HSE06 gives Na2LiGe3S6 (P-1, triclinic) a V/N of 24.1 A^3/atom.

r²SCAN+rVV10 predicts that a neutral S-site vacancy (VS) in 1T-ZrS2 (sulfur chemical potential at its upper limit) has an E_f of 3.59 eV.

r²SCANh gives Ba4LaSbSe4 (I4/m) an enthalpy of formation of -2.23 eV per atom.

r²SCAN+U gives V7SiO20 (P-1) a modulus of rigidity (G) of 21 GPa and a tensile modulus of 50 GPa.